Cs3HoY2S6 (space group C2/m)
functional: r²SCAN+rVV10
electron effective mass m*: 0.48 m0